Simulation summary

Ag2CuAlSe4 in I-4, neutral O interstitial, 32-atom cell, from the pure elements by r²SCAN+D3(BJ)-ATM (remark: doubtful: it includes the strain energy of another functional's geometry) => energy of formation -1.14 eV
Cu2SnP2 in P-3m1 by HISS => computed band gap 0.00 eV
AuAsTe in C2/m, (001) surface plane, 6.6 Å thick film by mTASK => electron affinity 3.71 eV
Ag3SbTe4 in C2/m, V_Te[0] (next to 5 Ag and 1 Sb), 24 atoms per supercell by HSE06 => density of states N(E) averaged over approximately EF ± 0.4 eV 0.374 states/eV per atom
V2Fe in P-3m1, (10-10) surface, 14.0 Å film by HISS (remark: doubtful: it includes the strain energy of another functional's geometry) => E_surf 3.73 J/m^2
gupeiite (Fe3Si), Cd_Fe (next to 8 Fe), 1 of 24 replaced by r2SCAN (remark: doubtful) => cell spin magnetic moment 51.48 Bohr magnetons
SrIrCuO5 in C2/c by r2SCAN => formation energy from the elements -1.37 eV atom⁻¹
Pt2Si in P-62m, Al substituting for Pt (11-fold site), 16.7% Al by HSE06 => density of states N(E) averaged over approximately EF ± 0.4 eV 0.166 states/eV per atom
Ga3BNAs3 in Cm, (010) surface plane, 3.7 Å thick film by HSE06 => ionization potential 5.80 eV
NbW5Mo4 in P4/mmm by PBEsol (remark: without LO-TO splitting) => ω_max(Γ) 269 cm⁻¹
Mn2SiGe in P21 by N12 (remark: doubtful: it includes the strain energy of another functional's geometry) => formation energy referenced to the P213 phases of MnSi and MnGe 3.116 meV per atom
GaAl3B2P6 in C2, Al_P[0] (next to 2 Al and 2 B), pure-element reservoirs, 36-atom supercell by LDA (remark: doubtful: it includes the strain energy of another functional's geometry) => energy of formation 2.18 eV
BaVAs2O8 in C2/m, (100) surface plane, 4.1 Å thick film by PBEsol => net magnetization 0.07 μ_B/atom
RbLiCl2 in P4/nmm, (100) surface plane, 9.4 Å thick film by HSE12s (remark: doubtful: it includes the strain energy of another functional's geometry) => E_surf 0.19 J/m^2
Ca2RuNiGe2 in P-4m2 by LDA => density of states N(E) averaged over approximately EF ± 0.4 eV 0.654 states/eV per atom
TaNbMo2 in Cmm2, (010) surface, 4.6 Å film by PBEsol => electron work function 4.61 eV
Rb2OsO4 in I-42m, (101) surface plane, 15.2 Å thick film by HSE06 => average nearest-neighbour interatomic distance 2.067 Å, separation of the film's two opposite outermost atomic planes 12.75 Å, shortest nearest-neighbor distance 1.769 Å
Ta3Mo2Rh in Cmmm, (010) surface, 13.4 Å film by r²SCAN+SOC => computed band gap 0.00 eV
Pt3Sn4 in C2/m, (001) surface plane, 5.4 Å thick film by r2SCAN => electron work function 4.58 eV
Sc2RuZn2 in I4/mmm, (110) surface plane, 6.8 Å thick film by BEEF-vdW (remark: doubtful: it includes the strain energy of another functional's geometry) => E_surf 1.29 J/m^2
Ta4AuSiC2 in P-6m2 by r2SCAN => average volume per atom 14.3 Å³ per atom
CoPt2Ni3 in Cm, (010) surface, 5.3 Å film by HISS (remark: doubtful: the cells may differ in a second way, such as a distortion that only some of them made, so their differences needn't come from the stated change) => electron work function 4.60 eV
Pd8AgGa2 in C2/m, (110) surface plane, 3.8 Å thick film by PBEsol => E_surf 1.77 J/m^2
Cu11Sb3 in Pm, V_Cu[0] (site 4 of 11), 28 atoms per supercell by vdW-DF2 => density of states N(E) averaged over approximately EF ± 0.4 eV 0.267 states/eV per atom